Computed values

| crystal | symmetry | theory | remark | result |
|---|---|---|---|---|
| Ir3Pd | Pm-3m, cubic | DFT-PBEsol | - | alloy formation energy referenced to the Fm-3m phases of palladium and iridium 174.2 meV/atom; Poisson's ratio from the Hill-averaged bulk and shear moduli 0.297; speed of sound (longitudinal, polycrystalline) 5.248 km/s; polycrystalline transverse sound velocity 2.819 km/s; Debye temperature Θ_D from the average sound velocity 387.2 K |
| IrPd | P4/mmm | WC | doubtful: it includes the strain energy of another functional's geometry | alloy formation energy referenced to the Fm-3m phases of palladium and iridium 175.9 meV/atom |